DFT results

crystal & case & functional & top of the occupied 4f states (r2SCAN+U) [eV] & r2SCAN+U energy of the lowest unoccupied 4f state [eV] \\
\hline
Th3P4-type Nd3S4 & U: 8, valence: 3 & r2SCAN+U, with Nd³⁺ and U = 8 eV & -8.6 & 1.6 \\